DFT results

AlB2-type vanadium diboride, pressure: 10 GPa by r²SCAN => calculated band gap 0.0 eV; vs experiment: VB2 (P6/mmm) at ambient pressure: band gap = 0 eV (a metal, no gap)
trigonal Ga₂InN₃ (P3m1) by MACE-MPA-0 (machine-learned potential) => atomic volume 13 Å³ per atom
hexagonal molybdenum phosphide (P-6m2), under uniaxial strain of +1.6% in the [0001] direction by r²SCAN => phonon resistivity ρ_ph perpendicular to c at room temperature 12.98 μΩ-cm, phonon resistivity ρ_ph parallel to c at room temperature 9.481 μΩ-cm, electron-phonon coupling constant λ 0.290, average distance an electron travels between collisions at room temperature 10.41 nm
Ca3PCl3 (Pm-3m) by GW (G₀W₀@PBEsol) => calculated band gap 3.4 eV